Computed values

Compound  Symmetry  System  Theory  Result
Ga2 Nb1 V2  P4/mbm, #127  -1.6% uniaxial strain along [110]  v2-sregTM  mean density of states in a window of roughly ±0.2 eV centred on EF 0.498 states/eV per atom
Mn1 P1 Sr1  P4/nmm, #129  at 1.5 GPa  DFT-LDA  mean density of states in a window of roughly ±0.2 eV centred on EF 0.769 states/eV per atom; near-EF spin polarization -41.78 %; highest spin moment of any atom 1.295 Bohr magnetons; magnetocrystalline anisotropy energy (MAE, easy axis positive) 0.093 meV per atom; K_MCA (> 0 for an easy axis) 0.740 MJ/m³; element-resolved orbital moment for the most magnetic element 0.026 Bohr magnetons